First-principles data

CSi7 (010) [Cm], 3.6 Å film
functional: DFT (PBEsol)
electron affinity: 4.4 eV

SnPbTl2Te4 (100) [C2/m], 22.2 Å film
functional: DFT-LDA
work function: 4.4 eV

SnGeSi4O12 [C2]
functional: SevenNet-l3i5 (machine-learned potential)
bulk modulus: 33 GPa

Si4GeC3 [P-43m], As substituting for Ge, 1 in 4
functional: DFT (PBE)
substitution energy: -1.3 eV

BiSbSeTe2 [P2/m], freestanding sheet, 1 layer
functional: PET-OMAD-S+D3(BJ) (machine-learned potential)
cleavage energy: 0.7 J/m2

cubic Laves phase Ir2Y, substitutional cobalt impurity at the iridium site, 1 in 16
functional: DFT (PBEsol)
substitution energy: 0.6 eV

ordered Ge0.25Si0.75O2 [C2], neutral fluorine interstitial, 24-atom cell, from the pure elements
functional: DFT (PBEsol)
formation energy: 0.5 eV

cristobalite-type germanium oxide (001) [P4_12_12], 12.6 Å film
functional: r2SCAN meta-GGA
mean distance to the nearest neighbour: 1.726 Å
distance between the film's outermost nuclei: 11.78 Å
shortest distance between two atoms: 1.628 Å

AlGaIr4Be2 [R-3m], neutral antisite beryllium on the gallium sublattice, 32-atom cell
functional: DFT (PBEsol)
density of states within about 0.4 eV of the Fermi level: 0.399 states/eV per atom

BiNaSO [I4_1md]
functional: HSE06@PBE
calculated band gap: 0.8 eV

TaTiN2 (10-10) [P-3m1], 12.7 Å film
functional: DFT (PBE)
mean distance to the nearest neighbour: 2.139 Å
distance between the film's outermost nuclei: 11.41 Å
shortest distance between two atoms: 2.022 Å

niobium(IV) carbide [I4/mmm], substitutional boron impurity at the carbon site, under +1.6% of biaxial strain in the (001) plane, 1 in 16
functional: LAK
density of states within about 0.4 eV of the Fermi level: 0.355 states/eV per atom

molybdenum(IV) telluride, substitutional antimony impurity at the tellurium site in a sheet, 1 in 24
functional: r²SCAN+rVV10
substitution energy: 1.3 eV

GeAsSe, freestanding sheet
functional: HSE06@PBE
calculated widest gap near the Fermi level: 2.698 eV
calculated gap between filled and empty levels: 2.698 eV

PdGa2Al2Ge [R3m], (11-20) surface, 6.4 Å film
functional: DFT (PBE)
density of states within about 0.2 eV of the Fermi level: 0.383 states/eV per atom

W3MoSe4Te4 [Pmm2]
functional: r²SCAN0
calculated widest gap near the Fermi level: 1.917 eV
calculated gap between filled and empty levels: 1.917 eV